DFT results

orthorhombic Sc2OS2 (#36) | r²SCAN+D3(BJ) | density 3.497 g/cm³ | mean distance to the nearest neighbour 2.274 Å | lattice constant a 3.516 Å | lattice constant b 13.78 Å | lattice constant c 6.665 Å | mean distance from the Sc site to its first shell of neighbours 2.337 Å
orthorhombic LaCoNiAs2 (#22) | DFT (PBEsol) | net moment 0.13 μB/atom
orthorhombic VWPd2 (#65) | HSE06 hybrid DFT | volume 14.4 Å³/atom
tetragonal Cs2H2S (#139) | HSE06+BSE | binding energy of the lowest direct exciton 0.720 eV | energy of the lowest bright exciton 2.996 eV | refractive index at 589 nm with excitons 2.166
rhombohedral NaSbSSe (#160) | HSE06 hybrid DFT | theoretical band gap 1.14 eV
trigonal Ir2Ni (#164), uniaxial strain ∥ [11-20]: -2% | r2SCAN meta-GGA | lattice constant a 2.679 Å | lattice constant c 6.380 Å | density 18.80 g/cm³ | mean distance to the nearest neighbour 2.577 Å | shortest distance from Ni to its first shell of neighbours 2.577 Å | longest distance from Ni to its first shell of neighbours 2.679 Å
Sc5Al2N7 (R-3m), +1.5% biaxial strain in the (0001) plane, other dimensions held | r2SCAN meta-GGA | energy relative to the unstrained cell 8.297 meV/atom | mean in-plane stress, positive in tension 8.179 GPa
W2Co3Al (Cmmm), on the lattice of Ti2Co3Al | PET-OMat-S (machine-learned potential) (remark: without LO-TO splitting) | top optical phonon 419 cm-1
2H-MoTe2 (P63/mmc) | DFT-LDA | lowest optical phonon at the zone centre (negative if imaginary) 28.67 cm⁻¹
monoclinic CuAgBi2O4 (#12) | SevenNet-l3i5 (machine-learned potential) | volume 18.2 Å³/atom
rhombohedral BeMn3Se4 (#160) | DFT-LDA (remark: not the ground state) | net moment 1.83 μB/atom
MnCo2Sn (Fm-3m), +3% biaxial strain in the (001) plane, other dimensions held | DFT-LDA | density of states within about 0.2 eV of the Fermi level 0.358 states/eV per atom | mean Fermi velocity 4.956 10⁵ m/s | spin polarisation near the Fermi level 73.94 % | largest spin moment on one atom 3.062 μB | energy relative to the unstrained cell 29.15 meV/atom | mean in-plane stress, positive in tension 11.77 GPa; vs observed: unstrained MnCo2Sn (L2_1, Fm-3m): ordered moment = 4 μB (for Mn)